NaSCN [Pmn21] was studied in r²SCAN, where its net magnetic moment μ equals 0.0 μB per atom.

Within r²SCAN, RbTlTiO3 [Cmcm, #63] is found to have a net magnetic moment μ of 0.0 μB per atom.

Ca2AlSi3 [Fmmm, #69] was studied in r²SCAN, where its net magnetic moment μ equals 0.0 μB per atom.

BeScBr [P-3m1, #164] was studied in r²SCAN+rVV10, where its net magnetic moment μ equals 0.0 μB per atom.

HgO2 [Pnnm] was studied in r²SCAN, where its net magnetic moment μ equals 0.0 μB per atom.

Within r²SCAN, rubidium hexafluorostannate (Rb2SnF6) [Fm-3m, #225] is found to have a net magnetic moment μ of 0.0 μB per atom.

Ca2Ir [I4/mcm, #140] was studied in r²SCAN+rVV10, where its net magnetic moment μ equals 0.0 μB per atom.

Within r²SCAN, Ba3Ge2S [Cmmm, #65] is found to have a net magnetic moment μ of 0.0 μB per atom.